First-principles data

crystal  space group  theory  E_form [eV/atom]
NbLi3O4  #31  HSE06  -2.50
Ta4Li3S8  #164  r2SCAN  -1.40
CuK5Sb2  #166  r2SCAN  -0.49
KScCl2F2  P4/mmm  r2SCAN  -3.20